Compound  Space group  Case  lab value  Method  Remark  Result
YPb3  Pm-3m  (111) surface, 8.5 Å film  bulk YPb3 (L1_2, Pm-3m): band gap 0 eV (a metal, no gap)  DFT-LDA  -  calculated bandgap 0.0 eV
LaCuSbO  P4/nmm  (100)-oriented surface, thickness t = 8.2 Å  -  MACE-MPA-0 (machine-learned potential)  -  surface energy γ 0.7 J/m²
TaIrTe4  -  Nb on the Ta site in a sheet, 16.7% Nb doping  -  HSE06 hybrid DFT  doubtful: the step to a band edge, which was taken from another method's bands, may not hold here  calculated widest DOS gap near the Fermi level E_F 0.206 eV
PtPdSi  I-4m2  (100) surface, 8.2 Å film  -  PW91  -  work function 5.0 eV